First-principles data

Ba3SeTe2 (P-3m1) by DFT-PBEsol => reciprocal of the direction-averaged inverse hole effective mass 0.414 m_0
Ca2Mg3La (P4/mmm), neutral Ca vacancy, 72-atom cell, from the pure elements by PET-OMat-S (machine-learned potential) => defect formation energy 1.37 eV
Co2Pt5Ni3 (C2/m), (100) surface, 4.1 Å film by PBEsol+SOC => near-Fermi-level density of states (DOS, window half-width ≈ 0.2 eV) 1.517 states/eV per atom, maximum atom-resolved spin moment 2.027 Bohr magnetons, maximum absolute site-resolved orbital moment m_orb 0.186 Bohr magnetons
Cd3Mg2Se2Te3(010) slab (Cm), 4.5 Å film by DFT-r2SCAN => surface formation energy 0.30 J m⁻²